Computed values

| Compound | Case | Method | Remark | ΔE_rxn (electronic) [eV] | Δ_rG at 200 °C, p_i = 1 bar for every gas [eV] | Δ_rG at 300 °C, p_i = 1 bar for every gas [eV] | Δ_rG at 400 °C, p_i = 1 bar for every gas [eV] |
|---|---|---|---|---|---|---|---|
| the reaction Ru(tmm)(CO)3(g) + 11/2 O2(g) → Ru(s) + 4 CO2(g) + 3 CO(g) + 3 H2O(g) | tmm: trimethylenemethane | RPBE//rev-vdW-DF2 | this method missed its lab check, putting depositions too far uphill | -20.54 | -22.83 | -23.31 | -23.78 |
| reaction MoO2F2(g) + CH3OH(g) → Mo(s) + CO2(g) + H2O(g) + 2 HF(g) | - | RPBE//rev-vdW-DF2 | this method missed its lab check, putting depositions too far uphill | 1.45 | 0.24 | 0.00 | -0.24 |